Computed values

vdW-DF2 run on GaAl3Sb4 [P3m1], neutral Sb antisite on the Ga site (Sb_Ga), 32-atom cell, from the pure elements (remark: doubtful: it includes the strain energy of another functional's geometry) finished: defect formation energy = 1.95 eV
GGA-PBEsol run on Cd7ZnS7Te [R3m], neutral vacant S site (Va_S) (site 6 of 7), 48-atom cell, from the pure elements finished: defect formation energy = 2.75 eV
r2SCAN+SOC run on Ba4Sr4Ca5 [P-1], neutral Sr-on-Ca antisite (next to 4 Ba and 8 Ca), 26-atom cell, from the pure elements (remark: doubtful: it includes the strain energy of another functional's geometry) finished: defect formation energy = -0.03 eV
AM05 run on Ti4InN2S [P-6m2], neutral Ti vacancy (site 2 of 2), 32-atom cell, from the pure elements (remark: doubtful: it includes the strain energy of another functional's geometry) finished: defect formation energy = 3.18 eV
HSE run on ZrCu6Ga6 [C2/m], neutral Ga antisite on the Cu site (Ga_Cu) (site 1 of 2), 26-atom cell, from the pure elements (remark: doubtful: it includes the strain energy of another functional's geometry) finished: defect formation energy = 0.64 eV
r²SCAN run on Ge3Si11C2 [P1], neutral Si vacancy (site 9 of 11), 32-atom cell, from the pure elements finished: defect formation energy = 1.80 eV
PET-OMat-S (machine-learned potential) run on CaZn [Cmcm], neutral C interstitial (C_i), 24-atom cell, Zn-rich finished: defect formation energy = 1.31 eV
PET-OMAD-S (machine-learned potential) run on Ta8Mo [I4/mmm], neutral H interstitial (H_i), 27-atom cell, from the pure elements finished: defect formation energy = -0.55 eV
SCAN+rVV10 run on CoPtNi2Al4 [I4/mmm], neutral Pt-on-Ni antisite, 32-atom cell, from the pure elements (remark: doubtful: it includes the strain energy of another functional's geometry) finished: defect formation energy = -1.11 eV
r2SCAN+SOC run on Sc4PtZn2Ga [R-3m], neutral Zn antisite on the Pt site (Zn_Pt), 32-atom cell, from the pure elements (remark: doubtful: it includes the strain energy of another functional's geometry) finished: defect formation energy = 1.88 eV
LDA run on In2Ga6P7As [Cm], neutral vacant Ga site (Va_Ga) (site 2 of 4), 32-atom cell, from the pure elements (remark: doubtful: it includes the strain energy of another functional's geometry) finished: defect formation energy = 3.82 eV
r²SCAN run on Ba2SrReO6 [C2/m], neutral vacant Ba site (Va_Ba), 30-atom cell, from the pure elements finished: defect formation energy = 3.53 eV